First-principles data

We ran r2SCAN meta-GGA on AgPd(CO₃)₂ (P1̄, triclinic) and found that its elastic constant (C24) is 1.2 GPa, its elastic constant (C25) is 3.8 GPa, its elastic constant (C26) is -3.5 GPa, its elastic constant (C34) is -5.3 GPa, its elastic constant (C35) is 3.4 GPa and its elastic constant (C36) is -3.3 GPa. When Rb₂HAsO₄·2H₂O (P2₁/c, monoclinic) is calculated with r2SCAN meta-GGA, the elastic constant (C44) is 8.2 GPa, the elastic constant (C55) is 15.8 GPa, the elastic constant (C66) is 0.2 GPa, the elastic constant (C15) is 7.6 GPa, the elastic constant (C25) is -2.9 GPa and the elastic constant (C35) is 8.3 GPa.